First-principles data

hydroxylated wurtzite ZnO(0001), with 5.6 bridging OH per nm², inhibitor layer of (dimethylamino)trimethylsilane (bound by SiMe3(NMe2) + H* → SiC3H9* + C2H7N), 1.44 nm² cell by r2SCAN+rVV10 (remark: this method missed its lab check on layers' densities and losses; this layer may not form) → saturation coverage (until sites run out or further molecules gain over 0.5 eV less than the first) 2.8 molecules per nm²
amorphous multicomponent oxide with In, Ga and Zn cations in a mole ratio of 3:2:1, Zn atom (bonded to 4 O at 1.94 to 2.01 Å), sample 2, generated by quenching, no defect introduced by r2SCAN with semicore states (remark: such values missed their lab check; a learned potential made the glass) → quadrupole coupling C_Q of ⁶⁷Zn -17.0 MHz